DFT results

When the elementary reaction Ta(NH2)F2* + H* → Ta(NH2)F* + HF* on ε-TaN(10-11) with N termination is calculated with harmonic transition-state theory on optB88-vdW//rev-vdW-DF2 (remark: the same calculation in rev-vdW-DF2 missed its lab check on barriers; freeing the products takes more than this barrier; a reactant or product has no intact minimum), the log10 of the forward reaction rate per site in s⁻¹ at unit coverages and 200 °C is -16.2, the log10 of the forward reaction rate per site in s⁻¹ at unit coverages and 300 °C is -11.0 and the log10 of the forward reaction rate per site in s⁻¹ at unit coverages and 400 °C is -7.4. We ran ωB97X-D3(BJ) on gaseous SiCl3(NEt2)⁻ (doublet, anion of: trichloro(diethylamino)silane) and found that its Si Hirshfeld charge is 0.21 e, its least positive chlorine partial atomic charge (Hirshfeld) is -0.32 e, its maximum Cl partial atomic charge (Hirshfeld) is -0.25 e, its Hirshfeld charge of the diethylamido group is -0.32 e, its Hirshfeld ρs(Si) is 0.53 and its lowest Hirshfeld spin population (Nα − Nβ) on one Cl atom is 0.05. We ran HSE06 + a hydrogenic model with r2SCAN's band mass on a lithium interstitial in CuAu-ordered GaAlAs2 (atomically ordered alloy) (remark: a lower state may be missing; this method missed its lab check) and found that its (+/0) thermodynamic transition level above the valence band edge is 1.83 eV and its (+/0) thermodynamic transition level below the conduction band edge is 0.02 eV. We ran HSE06 on r2SCAN geometries on an O atom (bonded to 3 Ga; 3.27 Å from the defect) at an O vacancy holding two H (charge +2; as one H on metal and a hydroxyl; the missing O was bonded to 4 Ga; nearest metals Ga at 1.8 Å, Ga at 2.0 Å, Ga at 2.2 Å, Ga at 2.2 Å and Ga at 3.3 Å) in amorphous ternary oxide containing indium and gallium in a mole ratio of 1 to 2 (remark: such values missed their lab check; a learned potential made the glass) and found that its ¹⁷O quadrupolar coupling constant C_Q is 4.82 MHz. We ran a collision-limit estimate on PBE0-D3(BJ) on the gas-phase reaction B(OSiMe3)3 → B(OSiMe3)2 + OSiMe3 (remark: not checked against measurements) and found that its common logarithm of an upper bound on the high-pressure-limit rate constant in s⁻¹ at 200 °C is -45.3, its common logarithm of an upper bound on the high-pressure-limit rate constant in s⁻¹ at 300 °C is -33.6 and its common logarithm of an upper bound on the high-pressure-limit rate constant in s⁻¹ at 400 °C is -25.3. We ran rev-vdW-DF2 on an ordered monolayer of the amine C6H7N (R-NH2 → RNH2*, R = phenyl) on bare (001) surface of the monoclinic polymorph of WO3 (remark: this kind of calculation missed its lab check) and found that its packing density with the lower energy per molecule (1.84 vs. 3.69) is 1.84 molecules/nm². When a carbon-on-silicon substitution next to a copper interstitial in α-quartz silicon(IV) oxide (P3221, trigonal) (charge +2, spin 1/2, about C1 symmetry, nucleus: O with 1 Si at 1.61 Å and 1 Cu at 1.80 Å, 1.8 Å from the atom with the most spin) is calculated with PBEsol on HSE06 geometries, the ¹⁷O A_iso is -4.82 MHz, the anisotropic ¹⁷O hyperfine coupling constant b (A∥ = a + 2b) is -28.6 MHz and the spin density integrated over the atom's Voronoi cell is 0.178 electrons. When rock-salt scandium monosulphide (Fm-3m, cubic) is calculated with RPBE + Boltzmann transport with electron-phonon scattering (remark: the same calculation in r2SCAN missed its lab check on Hall coefficients for a constant mean free path; the phonons aren't converged), the ordinary Hall effect (OHE) coefficient at 295 K (weak field, negative for electrons) is -1.40 ×10⁻¹⁰ m³/C and the 295 K carrier Hall mobility (phonon scattering only) is 2.9 cm²/Vs.